DFT results

At the HSE06 on r2SCAN geometries level, a Ga atom (bonded to 4 O; 2.74 Å from the defect) at an O vacancy (charge 0; the missing O was bonded to 2 In and 1 Ga; nearest metals Ga at 1.6 Å, In at 1.7 Å, In at 2.2 Å, Zn at 2.7 Å and Ga at 2.7 Å) in amorphous In-Ga-Zn oxide (In:Ga:Zn = 1:3:2) (remark: such values missed their lab check; a learned potential made the glass) shows a ⁷¹Ga quadrupole coupling C_Q (eQV_zz/h) of 21.2 MHz.
At the CCSD(T)//ωB97X-D3(BJ) level, the gas-phase DEA channel WF(OH) + e⁻ → WF + OH⁻ (remark: not checked against measurements; a ground state's spin is unsure) shows an Eth (thermochemical, 0 K) of 3.64 eV.